ωB97M-V/C-PCM//B3LYP-D4 with no outer waters gives the reaction [Ni(H2O)6]²⁺ + HO2⁻ ⇌ [Ni(HO2)(H2O)5]⁺ + H2O in aqueous solution (ligand, in any protonation state: peroxide) (remark: the same calculation in ωB97M-V/SMD missed its lab check) a base-10 logarithm of the binding constant K at 25 °C of 17.9.
ωB97M-V/C-PCM//B3LYP-D4 with no outer waters predicts that the aqueous equilibrium [YF(H2O)7]²⁺ + F⁻ ⇌ [YF2(H2O)6]⁺ + H2O (remark: the same calculation in ωB97M-V/SMD missed its lab check) has a base-10 logarithm of the binding constant K at 25 °C of 18.7.
DLPNO-CCSD(T)/CBS//B3LYP-D4 plus ωB97M-V/SMD solvation with no outer waters predicts that the aqueous equilibrium [In(NH2OH)2(H2O)4]³⁺ + NH2OH ⇌ [In(NH2OH)3(H2O)3]³⁺ + H2O (ligand, in any protonation state: hydroxylamine) (remark: the same calculation in ωB97M-V/SMD missed its lab check; the method's mean absolute error on like measurements is 9.5 log units) has a base-10 logarithm of the binding constant K at 25 °C of 3.0.
ωB97M-V/C-PCM//B3LYP-D4 with no outer waters gives the reaction [Ag(H2O)5]⁺ + NH3 ⇌ [Ag(NH3)(H2O)3]⁺ + 2 H2O in water (remark: the same calculation in ωB97M-V/SMD missed its lab check; a structure keeps a stray imaginary mode) a base-10 logarithm of the binding constant K at 25 °C of 6.1.
r2SCAN-D4/SMD//B3LYP-D4 with 12 explicit outer waters predicts that the addition of one C2H4NO2⁻ ligand to [Ag(H2O)4]⁺ in water to form neutral [Ag(C2H4NO2)(H2O)2] with loss of 2 H2O (ligand, in any protonation state: glycinate) (remark: the same calculation in ωB97M-V/SMD missed its lab check; the method's mean absolute error on like measurements is 1.9 log units) has a base-10 logarithm of the binding constant K at 25 °C of 2.5.
ωB97M-V/SMD//B3LYP-D4 with 12 explicit outer waters gives the reaction [Ce(HO2)(H2O)6]²⁺ + HO2⁻ ⇌ [Ce(HO2)2(H2O)5]⁺ + H2O in aqueous solution (ligand, in any protonation state: peroxide) (remark: this method missed its lab check; the method's mean absolute error on like measurements is 1.8 log units) a base-10 logarithm of the binding constant K at 25 °C of 4.4 and a standard Gibbs free energy of reaction at 25 °C of -25.2 kJ mol⁻¹.
PBE0-D3(BJ)/SMD//B3LYP-D4 with 12 explicit outer waters gives the reaction [Cu(H2O)6]²⁺ + C4H4O4²⁻ ⇌ [Cu(C4H4O4)(H2O)5] + H2O in aqueous solution (ligand, in any protonation state: succinate) (remark: the same calculation in ωB97M-V/SMD missed its lab check; the method's mean absolute error on like measurements is 2.2 log units) a base-10 logarithm of the binding constant K at 25 °C of 7.9.
r2SCAN-D4/SMD//B3LYP-D4 with no outer waters gives the complex formation equilibrium [La(H2O)9]³⁺ + SO4²⁻ ⇄ [La(SO4)(H2O)7]⁺ + 2 H2O in aqueous medium (ligand, in any protonation state: sulfate) (remark: the same calculation in ωB97M-V/SMD missed its lab check; the method's mean absolute error on like measurements is 8.8 log units) a base-10 logarithm of the binding constant K at 25 °C of 11.3.
ωB97M-V/SMD//B3LYP-D4 with 12 explicit outer waters gives [Fe(H2O)6]^3+ + SO3^2- = [Fe(SO3)(H2O)5]^+ + H2O (aqueous) (ligand, in any protonation state: sulfite) (remark: this method missed its lab check; the method's mean absolute error on like measurements is 1.8 log units) a base-10 logarithm of the binding constant K at 25 °C of 10.5 and a standard Gibbs free energy of reaction at 25 °C of -59.7 kJ mol⁻¹.
ωB97M-V/SMD//B3LYP-D4 with 12 explicit outer waters plus a DLPNO-CCSD(T) correction found without them predicts that the aqueous equilibrium [Al(H2O)6]³⁺ + C6H5O3⁻ ⇌ [Al(C6H5O3)(H2O)4]²⁺ + 2 H2O (ligand, in any protonation state: maltolate) (remark: the same calculation in ωB97M-V/SMD missed its lab check; the method's mean absolute error on like measurements is 2.3 log units) has a base-10 logarithm of the binding constant K at 25 °C of 11.5.
ωB97M-V/C-PCM//B3LYP-D4 with no outer waters gives the aqueous equilibrium [Sn(H2O)5]²⁺ + C6H5N3 ⇌ [Sn(C6H5N3)(H2O)3]²⁺ + 2 H2O (ligand, in any protonation state: benzotriazole) (remark: the same calculation in ωB97M-V/SMD missed its lab check) a base-10 logarithm of the binding constant K at 25 °C of -0.6.
ωB97M-V/C-PCM//B3LYP-D4 with no outer waters predicts that [Ga(H2O)6]^3+ + C2H3N4^- <=> [Ga(C2H4N4)(OH)(H2O)4]^2+ + H2O (aqueous) (ligand, in any protonation state: 3-amino-1,2,4-triazole) (remark: the same calculation in ωB97M-V/SMD missed its lab check) has a base-10 logarithm of the binding constant K at 25 °C of 34.9.
ωB97M-V/SMD//B3LYP-D4 with 12 explicit outer waters gives the aqueous equilibrium [Ru(H2O)6]³⁺ + NH2OH ⇌ [Ru(NH2OH)(H2O)5]³⁺ + H2O (ligand, in any protonation state: hydroxylamine) (remark: this method missed its lab check; the method's mean absolute error on like measurements is 1.8 log units) a base-10 logarithm of the binding constant K at 25 °C of 7.4 and a standard Gibbs free energy of reaction at 25 °C of -42.1 kJ mol⁻¹.
PBE0-D3(BJ)/SMD//B3LYP-D4 with 12 explicit outer waters predicts that [Hg(NH3)2(H2O)2]²⁺(aq) + NH3(aq) ⇌ [Hg(NH3)3(H2O)2]²⁺(aq) (remark: the same calculation in ωB97M-V/SMD missed its lab check; the method's mean absolute error on like measurements is 2.2 log units) has a base-10 logarithm of the binding constant K at 25 °C of 2.6.
ωB97M-V/SMD//B3LYP-D4 with 12 explicit outer waters plus a DLPNO-CCSD(T) correction found without them predicts that the reaction [Cu(H2O)4]⁺ + C3H10N2 ⇌ [Cu(C3H10N2)(H2O)]⁺ + 3 H2O in water (ligand, in any protonation state: 1,3-diaminopropane) (remark: the same calculation in ωB97M-V/SMD missed its lab check; the method's mean absolute error on like measurements is 2.3 log units) has a base-10 logarithm of the binding constant K at 25 °C of 9.7.
DLPNO-CCSD(T)/CBS//B3LYP-D4 plus ωB97M-V/SMD solvation with no outer waters predicts that the aqueous equilibrium [BiF4(H2O)]⁻ + F⁻ ⇌ [BiF5]²⁻ + H2O (remark: the same calculation in ωB97M-V/SMD missed its lab check; the method's mean absolute error on like measurements is 9.5 log units) has a base-10 logarithm of the binding constant K at 25 °C of 9.0.